La8 P3 Sb1 Te4 in R-3m, As_P, 1/6 substitution
functional: r²SCAN
density of states within about 0.4 eV of the Fermi level: 0.421 states/eV per atom

nickel copper sulfide (Ni3Cu3S8) in R-3m, Li_Cu (6-fold site), 1/6 substitution
functional: optPBE-vdW
density of states within about 0.4 eV of the Fermi level: 0.637 states/eV per atom

intermetallic BaSr3Pd in I4mm, V_Sr^0 (9-fold site), 25 atoms per supercell
functional: r²SCAN
density of states within about 0.4 eV of the Fermi level: 0.790 states/eV per atom

iridium silicide (Ir2Si) in Pnma, Al_Si, 1/8 substitution
functional: r²SCAN
density of states within about 0.4 eV of the Fermi level: 0.427 states/eV per atom